Simulation summary

MACE-MPA-0 (machine-learned potential) predicts that Ni$_{4}$In$_{3}$Sn$_{3}$Sb$_{2}$ in R3m (remark: without LO-TO splitting) has a top zone-centre optical mode of 171 cm-1.

SevenNet-l3i5 (machine-learned potential) gives PbPtO4 in P2/m (remark: without LO-TO splitting) a top zone-centre optical mode of 637 cm-1.

PET-OMat-S (machine-learned potential) gives CrFe$_{2}$Ru in I-4m2 (remark: without LO-TO splitting) a top zone-centre optical mode of 237 cm-1.

As measured, unstrained LiIO3 (P63) has a highest zone-centre phonon of 848 cm⁻¹ (single crystal, E1 polar mode, Raman). DFT-PBEsol predicts that α-lithium iodate (under uniaxial strain of +2% in the [0001] direction) (remark: without LO-TO splitting) has a top zone-centre optical mode of 778 cm-1.